Calculated properties

Within r²SCAN, LaScAsTe (R3m, No. 160) is found to have a ρ of 5.892 g/cm^3, a mean NN distance of 2.883 angstrom, a lattice parameter along the a axis of 4.151 angstrom, a c-axis lattice parameter of 21.89 angstrom and a mean La-site bond distance (CN = 6) of 3.163 angstrom.